Computed values

cubic AsGa, silver incorporated on the gallium sublattice, defect charge -2, concentration 1e20 cm⁻³, carrier-phonon scattering not included / HSE06 (partly with r2SCAN force constants) + T-matrix and Boltzmann transport (remark: the same calculation in r2SCAN missed its lab check on dopants that give free carriers) / mean inverse phonon lifetime at 0.5 THz from the defect mass difference alone: 0.0032 ns⁻¹ / mean inverse phonon lifetime at 1 THz from the defect mass difference alone: 0.069 ns⁻¹ / mean inverse phonon lifetime at 1.5 THz from the defect mass difference alone: 0.67 ns⁻¹ / mean inverse phonon lifetime at 2 THz from the defect mass difference alone: 7.1 ns⁻¹ / mean inverse phonon lifetime at 3 THz from the defect mass difference alone: 7.5 ns⁻¹ / mean inverse phonon lifetime at 4 THz from the defect mass difference alone: 1.4 ns⁻¹
4H-CSi (P6_3mc, no. 186), erbium incorporated on the silicon sublattice, 4H phase, silicon k position, q = -1, 1×10²⁶ defects/m³, no scattering by free electrons or holes / r2SCAN + T-matrix and Boltzmann transport (remark: this method missed its lab check on dopants that give free carriers) / mean inverse phonon lifetime at 2 THz from the defect mass difference alone: 2.6 ns⁻¹ / mean inverse phonon lifetime at 3 THz from the defect mass difference alone: 27 ns⁻¹ / mean inverse phonon lifetime at 4 THz from the defect mass difference alone: 360 ns⁻¹ / mean inverse phonon lifetime at 6 THz from the defect mass difference alone: 160 ns⁻¹ / mean inverse phonon lifetime at 8 THz from the defect mass difference alone: 64 ns⁻¹ / mean inverse phonon lifetime at 12 THz from the defect mass difference alone: 66 ns⁻¹
β-Ga2O3 (C2/m, no. 12), carbon incorporated on the oxygen sublattice, threefold-coordinated O site (two tetrahedral Ga neighbors), +4 charge state, C relaxed off-site, resembling an interstitial-vacancy pair, free-carrier scattering neglected, defect concentration 1×10²⁰ cm⁻³ / HSE06 (partly with r2SCAN force constants) + T-matrix and Boltzmann transport (remark: the same calculation in r2SCAN missed its lab check on dopants that give free carriers; rough, as an atom is too loosely held to be harmonic) / mean inverse phonon lifetime at 1.5 THz from the defect mass difference alone: 0.0011 ns⁻¹ / mean inverse phonon lifetime at 2 THz from the defect mass difference alone: 0.0041 ns⁻¹ / mean inverse phonon lifetime at 3 THz from the defect mass difference alone: 0.016 ns⁻¹ / mean inverse phonon lifetime at 4 THz from the defect mass difference alone: 0.060 ns⁻¹ / mean inverse phonon lifetime at 6 THz from the defect mass difference alone: 0.91 ns⁻¹
bixbyite In2O3 (Ia-3), N on O's site, charge +3, 2 unpaired electrons, N relaxed off the site, no free-carrier scattering, 1e20 defects/cm³ / HSE06 (partly with r2SCAN force constants) + T-matrix and Boltzmann transport (remark: the same calculation in r2SCAN missed its lab check on dopants that give free carriers; leaves out scattering by the defect's spin or reorientation; rough, as an atom is too loosely held to be harmonic) / mean inverse phonon lifetime at 0.5 THz from the defect mass difference alone: 4.3e-06 ns⁻¹ / mean inverse phonon lifetime at 1 THz from the defect mass difference alone: 6.5e-05 ns⁻¹ / mean inverse phonon lifetime at 1.5 THz from the defect mass difference alone: 0.00032 ns⁻¹ / mean inverse phonon lifetime at 2 THz from the defect mass difference alone: 0.00095 ns⁻¹ / mean inverse phonon lifetime at 3 THz from the defect mass difference alone: 0.0036 ns⁻¹ / mean inverse phonon lifetime at 4 THz from the defect mass difference alone: 0.0043 ns⁻¹
tetragonal rutile O2Sn, molybdenum incorporated on the tin sublattice, defect charge +2, concentration 1e20 cm⁻³, carrier-phonon scattering not included / r2SCAN + T-matrix and Boltzmann transport (remark: this method missed its lab check on dopants that give free carriers; the change in the bonds probably reaches beyond the atoms calculated) / mean inverse phonon lifetime at 1.5 THz from the defect mass difference alone: 0.031 ns⁻¹ / mean inverse phonon lifetime at 2 THz from the defect mass difference alone: 0.11 ns⁻¹ / mean inverse phonon lifetime at 3 THz from the defect mass difference alone: 0.91 ns⁻¹ / mean inverse phonon lifetime at 4 THz from the defect mass difference alone: 5.5 ns⁻¹ / mean inverse phonon lifetime at 6 THz from the defect mass difference alone: 7.4 ns⁻¹ / mean inverse phonon lifetime at 8 THz from the defect mass difference alone: 4.5 ns⁻¹
wurtzite AlN (P6_3mc, no. 186), silicon incorporated on the nitrogen sublattice, defect charge -1, concentration 1e20 cm⁻³, carrier-phonon scattering not included / PBEsol (partly with r2SCAN force constants) + T-matrix and Boltzmann transport (remark: the same calculation in r2SCAN missed its lab check on dopants that give free carriers; the change in the bonds probably reaches beyond the atoms calculated) / mean inverse phonon lifetime at 2 THz from the defect mass difference alone: 0.037 ns⁻¹ / mean inverse phonon lifetime at 3 THz from the defect mass difference alone: 0.20 ns⁻¹ / mean inverse phonon lifetime at 4 THz from the defect mass difference alone: 0.71 ns⁻¹ / mean inverse phonon lifetime at 6 THz from the defect mass difference alone: 6.0 ns⁻¹ / mean inverse phonon lifetime at 8 THz from the defect mass difference alone: 12 ns⁻¹ / mean inverse phonon lifetime at 12 THz from the defect mass difference alone: 8.8 ns⁻¹
C (Fd-3m), Sb on C's site, charge +1, no free-carrier scattering, 1e20 defects/cm³ / r2SCAN + T-matrix and Boltzmann transport (remark: this method missed its lab check on dopants that give free carriers) / mean inverse phonon lifetime at 4 THz from the defect mass difference alone: 6.7 ns⁻¹ / mean inverse phonon lifetime at 6 THz from the defect mass difference alone: 130 ns⁻¹ / mean inverse phonon lifetime at 8 THz from the defect mass difference alone: 890 ns⁻¹ / mean inverse phonon lifetime at 12 THz from the defect mass difference alone: 100 ns⁻¹ / mean inverse phonon lifetime at 16 THz from the defect mass difference alone: 60 ns⁻¹ / mean inverse phonon lifetime at 24 THz from the defect mass difference alone: 76 ns⁻¹
beta-N4Si3, antimony incorporated on the silicon sublattice, defect charge +1, concentration 1e20 cm⁻³, carrier-phonon scattering not included / PBEsol (partly with r2SCAN force constants) + T-matrix and Boltzmann transport (remark: the same calculation in r2SCAN missed its lab check on dopants that give free carriers; this method makes the pure crystal's conductivity far too high) / mean inverse phonon lifetime at 2 THz from the defect mass difference alone: 2.4 ns⁻¹ / mean inverse phonon lifetime at 3 THz from the defect mass difference alone: 22 ns⁻¹ / mean inverse phonon lifetime at 4 THz from the defect mass difference alone: 95 ns⁻¹ / mean inverse phonon lifetime at 6 THz from the defect mass difference alone: 160 ns⁻¹ / mean inverse phonon lifetime at 8 THz from the defect mass difference alone: 80 ns⁻¹ / mean inverse phonon lifetime at 12 THz from the defect mass difference alone: 62 ns⁻¹
zinc-blende GeSi (F-43m), Pb on Ge's site, ordered model, neutral, 1e20 defects/cm³ / PBEsol (partly with r2SCAN force constants) + T-matrix and Boltzmann transport (remark: the same calculation in r2SCAN missed its lab check; the real, disordered material conducts heat much less well) / mean inverse phonon lifetime at 0.5 THz from the defect mass difference alone: 0.045 ns⁻¹ / mean inverse phonon lifetime at 1 THz from the defect mass difference alone: 1.1 ns⁻¹ / mean inverse phonon lifetime at 1.5 THz from the defect mass difference alone: 14 ns⁻¹ / mean inverse phonon lifetime at 2 THz from the defect mass difference alone: 170 ns⁻¹ / mean inverse phonon lifetime at 3 THz from the defect mass difference alone: 33 ns⁻¹ / mean inverse phonon lifetime at 4 THz from the defect mass difference alone: 34 ns⁻¹
zinc-blende GaP (F-43m), Sb on P's site, neutral, 1e20 defects/cm³ / HSE06 (partly with r2SCAN force constants) + T-matrix and Boltzmann transport (remark: the same calculation in r2SCAN missed its lab check) / mean inverse phonon lifetime at 0.5 THz from the defect mass difference alone: 0.015 ns⁻¹ / mean inverse phonon lifetime at 1 THz from the defect mass difference alone: 0.30 ns⁻¹ / mean inverse phonon lifetime at 1.5 THz from the defect mass difference alone: 2.3 ns⁻¹ / mean inverse phonon lifetime at 2 THz from the defect mass difference alone: 17 ns⁻¹ / mean inverse phonon lifetime at 3 THz from the defect mass difference alone: 37 ns⁻¹
wurtzite OZn (P6_3mc, no. 186), antimony incorporated on the zinc sublattice, defect charge +3, concentration 1e20 cm⁻³, carrier-phonon scattering not included / HSE06 (partly with r2SCAN force constants) + T-matrix and Boltzmann transport (remark: the same calculation in r2SCAN missed its lab check on dopants that give free carriers; the change in the bonds probably reaches beyond the atoms calculated) / mean inverse phonon lifetime at 1.5 THz from the defect mass difference alone: 0.90 ns⁻¹ / mean inverse phonon lifetime at 2 THz from the defect mass difference alone: 4.5 ns⁻¹ / mean inverse phonon lifetime at 3 THz from the defect mass difference alone: 31 ns⁻¹ / mean inverse phonon lifetime at 4 THz from the defect mass difference alone: 20 ns⁻¹
ZnInGaO4 (R3m), La on In's site, ordered model, neutral, 1e20 defects/cm³ / PBEsol (partly with r2SCAN force constants) + T-matrix and Boltzmann transport (remark: the same calculation in r2SCAN missed its lab check; the real, disordered material conducts heat much less well) / mean inverse phonon lifetime at 0.5 THz from the defect mass difference alone: 0.00074 ns⁻¹ / mean inverse phonon lifetime at 1 THz from the defect mass difference alone: 0.012 ns⁻¹ / mean inverse phonon lifetime at 1.5 THz from the defect mass difference alone: 0.080 ns⁻¹ / mean inverse phonon lifetime at 2 THz from the defect mass difference alone: 0.37 ns⁻¹ / mean inverse phonon lifetime at 3 THz from the defect mass difference alone: 3.1 ns⁻¹ / mean inverse phonon lifetime at 4 THz from the defect mass difference alone: 5.1 ns⁻¹
MgO (Fm-3m, no. 225), antimony incorporated on the magnesium sublattice, defect charge +1, concentration 1e20 cm⁻³, carrier-phonon scattering not included / PBEsol (partly with r2SCAN force constants) + T-matrix and Boltzmann transport (remark: the same calculation in r2SCAN missed its lab check on dopants that give free carriers) / mean inverse phonon lifetime at 2 THz from the defect mass difference alone: 2.7 ns⁻¹ / mean inverse phonon lifetime at 3 THz from the defect mass difference alone: 39 ns⁻¹ / mean inverse phonon lifetime at 4 THz from the defect mass difference alone: 400 ns⁻¹ / mean inverse phonon lifetime at 6 THz from the defect mass difference alone: 62 ns⁻¹ / mean inverse phonon lifetime at 8 THz from the defect mass difference alone: 26 ns⁻¹ / mean inverse phonon lifetime at 12 THz from the defect mass difference alone: 20 ns⁻¹
cubic AsB, chlorine incorporated on the arsenic sublattice, charge state 0, 2 unpaired spins, defect concentration 1e20 cm⁻³ / PBEsol (partly with r2SCAN force constants) + T-matrix and Boltzmann transport (remark: the same calculation in r2SCAN missed its lab check; leaves out scattering by the defect's spin or reorientation; from a small supercell, whose images affect the defect strongly) / mean inverse phonon lifetime at 1.5 THz from the defect mass difference alone: 0.066 ns⁻¹ / mean inverse phonon lifetime at 2 THz from the defect mass difference alone: 0.21 ns⁻¹ / mean inverse phonon lifetime at 3 THz from the defect mass difference alone: 1.2 ns⁻¹ / mean inverse phonon lifetime at 4 THz from the defect mass difference alone: 5.2 ns⁻¹ / mean inverse phonon lifetime at 6 THz from the defect mass difference alone: 36 ns⁻¹ / mean inverse phonon lifetime at 8 THz from the defect mass difference alone: 42 ns⁻¹
monoclinic HfO2 (P21/c), Sn on Hf's site, neutral, 1e20 defects/cm³ / PBEsol (partly with r2SCAN force constants) + T-matrix and Boltzmann transport (remark: the same calculation in r2SCAN missed its lab check; the host's anharmonic force constants fit less well than usual) / mean inverse phonon lifetime at 1.5 THz from the defect mass difference alone: 0.14 ns⁻¹ / mean inverse phonon lifetime at 2 THz from the defect mass difference alone: 0.50 ns⁻¹ / mean inverse phonon lifetime at 3 THz from the defect mass difference alone: 3.5 ns⁻¹ / mean inverse phonon lifetime at 4 THz from the defect mass difference alone: 15 ns⁻¹ / mean inverse phonon lifetime at 6 THz from the defect mass difference alone: 25 ns⁻¹ / mean inverse phonon lifetime at 8 THz from the defect mass difference alone: 28 ns⁻¹